calcium perrhenate (112) (space group I-4, no. 82) by r²SCAN → surface energy 0.22 J/m²
CuGaGe2P4 (space group Pc, no. 7), H_i center by the study of a defect (r2SCAN+rVV10, against HSE06's band edges) → ΔHf of the defect at EF = E_VBM + Eg/2 in its most favorable growth limit 1.88 eV
OsRu2W (110) (space group Cmcm, no. 63) by r²SCAN → surface energy 2.95 J/m²
MgInAlAs2Te (space group P63mc) by r2SCAN+rVV10 → formation energy per atom -0.61 eV atom⁻¹
Cu3GaMg2 (10-17) (space group R-3m, no. 166) by r²SCAN → surface energy 1.43 J/m²
F4Li2Zn (space group R-3, no. 148) by r2SCAN+U, scaled to measurement → r²SCAN+U emission energy Eem of Mn²⁺ 1.97 eV
SbSe2 (space group C2/m) by r2SCAN+D4 → formation energy per atom -0.24 eV atom⁻¹
Cd2Li3NbO6 (space group Fddd, no. 70) by r²SCAN → compression modulus 103 GPa
Li10N9Zn8 (space group P31m, no. 157) by r²SCAN → formation energy per atom -0.38 eV atom⁻¹
N6Ti5 (space group Cmc21, no. 36) by r²SCAN → compression modulus 241 GPa
ZrTe (space group P-6m2) by r²SCAN → calculated density 7.49 g cm⁻³, E_hull (compound itself excluded from the hull) -26 meV/atom, cohesive energy (E_coh) 5.02 eV atom⁻¹, density of states at the Fermi energy 0.12 per eV per atom
C2Gd2SnTa (space group P63/mmc, no. 194) by r²SCAN → calculated density 9.92 g cm⁻³, E_hull (compound itself excluded from the hull) 53 meV/atom, cohesive energy (E_coh) 6.36 eV atom⁻¹, density of states at the Fermi energy 0.20 per eV per atom